First-principles data

iron bismuth oxide FeBiO4 [I4_1/a] | DFT-LDA | D(E) averaged from about 0.4 eV below to about 0.4 eV above E_F 0.328 states/eV per atom | spin polarisation of the electronic states near the Fermi level 78.79 % | highest spin moment of any atom 2.561 μB